Calculated properties

[r²SCAN] TiPd₂Cu (Pmmn, no. 59): net spin moment = 0.00 μB per atom
[r²SCAN] Hf₅B₆ (Cmmm, no. 65): net spin moment = 0.00 μB per atom
[r²SCAN+rVV10] RbCuO (I4/mmm, no. 139): net spin moment = 0.00 μB per atom
[r²SCAN+rVV10] SiTe₃ (Pnma, no. 62): net spin moment = 0.00 μB per atom